Calculations on rutile NbO₂ (at 6 GPa) with PBEsol yield a density of states within about 0.2 eV of the Fermi level of 0.479 states/eV per atom. With PBE, we obtain for a two-dimensional (2D) nanosheet of NbSSe₅Sn₂ a density of states within about 0.2 eV of the Fermi level of 0.221 states/eV per atom. Calculations on Nb₃TaW₄ (Cmmm) (+4.5% shear strain between [001] and [010]) with AM05 yield a density of states within about 0.2 eV of the Fermi level of 0.662 states/eV per atom, an energy relative to the unstrained cell of 11.93 meV/atom and a shear stress of 5.139 GPa. Calculations on Cu2Se (Cmcm) with PBE yield a density of states within about 0.2 eV of the Fermi level of 0.048 states/eV per atom. With r2SCAN, we obtain for GePd₄Si (P-6m2) (at 9 GPa) a density of states within about 0.2 eV of the Fermi level of 0.410 states/eV per atom. With PBE, we obtain for rock-salt NTi (Fm-3m) (-1.5% biaxial strain in the (001) plane) a density of states within about 0.2 eV of the Fermi level of 0.410 states/eV per atom, a mean Fermi velocity of 7.198 10⁵ m/s, an energy relative to the unstrained cell of 9.777 meV/atom and a mean in-plane stress, positive in tension of -10.98 GPa. Calculations on C₄GeSi₃ (R3m) (at 15 GPa) with GFN1-xTB (tight binding) yield a density of states within about 0.2 eV of the Fermi level of 0.104 states/eV per atom. Calculations on ZrHfSi2 (P21/m) (on the lattice of ZrTiSi2) with BLYP yield a density of states within about 0.2 eV of the Fermi level of 0.229 states/eV per atom.